Computed values

We ran r2SCAN on Ti$_{2}$Co$_{3}$Al$_{3}$ intermetallic (P$\bar{4}$m2) (remark: doubtful: it includes the strain energy of another functional's geometry) and found that its energy of formation is -0.27 eV/atom.

When tin tungsten selenide (SnWSe$_{4}$) (P2/m) is calculated with rev-vdW-DF2, the energy of formation is -0.28 eV/atom.

When ordered Sn$_{0.2}$Si$_{0.8}$ (Cm) is calculated with r2SCAN (remark: doubtful: it includes the strain energy of another functional's geometry), the energy of formation is 0.10 eV/atom.

In the lab, ZrSiO4 (phase not stated) shows a formation enthalpy of -2034.7 kJ/mol (298 K). We ran revTPSS on ZrSiO$_{4}$ (Cmmm) (remark: doubtful: it includes the strain energy of another functional's geometry) and found that its energy of formation is -2.87 eV/atom.

When PTaO4 (Cmmm) is calculated with PBEsol, the energy of formation is -2.05 eV/atom.

We ran PBEsol on ordered Sr$_{0.5}$Ba$_{0.5}$Mg$_{2}$Sb$_{2}$ (P2/m) and found that its energy of formation is -0.77 eV/atom.

When gallium aluminum indium nitride (GaAlInN$_{3}$) (P3m1) is calculated with PET-MAD-S 1.6 (machine-learned potential), the energy of formation is -0.44 eV/atom.

When SnSSe (C2/m) is calculated with PBE+D3(BJ), the energy of formation is -0.44 eV/atom.

We ran PBEsol on indium tantalum oxide (InTaO$_{4}$) (Cmmm) and found that its energy of formation is -2.40 eV/atom.

We ran PET-OMAD-S (machine-learned potential) on Sn2CGe (Pmm2) and found that its energy of formation is 0.58 eV/atom.

We ran LDA on Sn2Si3Ge5 (I-4m2) (remark: doubtful: it includes the strain energy of another functional's geometry) and found that its energy of formation is 0.07 eV/atom.

Experimentally, NiAl (Pm-3m) has a formation enthalpy of -118 kJ/mol (ordered). When NiAl (Pnma) is calculated with AM05 (remark: doubtful: it includes the strain energy of another functional's geometry), the energy of formation is -0.56 eV/atom.

When CoCu (P-6m2) is calculated with WC, the energy of formation is 0.16 eV/atom.

When cubic perovskite BiFeO$_{3}$ is calculated with LAK (remark: doubtful: it includes the strain energy of another functional's geometry), the energy of formation is -1.30 eV/atom.

When SnCdSTe (Amm2) is calculated with rev-vdW-DF2, the energy of formation is -0.36 eV/atom.

We ran PBE+U on MnLaSO$_{6}$ (C2/c) and found that its energy of formation is -2.27 eV/atom.

When ZrRbCsBr$_{3}$I$_{3}$ (C2) is calculated with WC (remark: doubtful: it includes the strain energy of another functional's geometry), the energy of formation is -1.61 eV/atom.

When magnesium cadmium selenide (MgCd$_{2}$Se$_{3}$) (P6$_{3}$mc) is calculated with rSCAN (remark: doubtful: it includes the strain energy of another functional's geometry), the energy of formation is -0.98 eV/atom.

We ran PBEsol on Mo$_{2}$CSi (R$\bar{3}$m) and found that its energy of formation is -0.16 eV/atom.

We ran rev-vdW-DF2 on TeMoO$_{6}$ (P2$_{1}$/m) and found that its energy of formation is -1.34 eV/atom.

When K2MgF4 (I4/mmm) is calculated with PBE+D3(BJ), the energy of formation is -3.20 eV/atom.

We ran PBE+D3 on SnSi4C5 (P3m1) (remark: doubtful: it includes the strain energy of another functional's geometry) and found that its energy of formation is 0.04 eV/atom.

When Al2InN3 (Immm) is calculated with rev-vdW-DF2 (remark: doubtful: it includes the strain energy of another functional's geometry), the energy of formation is -0.70 eV/atom.

When Nb$_{2}$BAs (P6$_{3}$/mmc) is calculated with r2SCAN, the energy of formation is -0.80 eV/atom.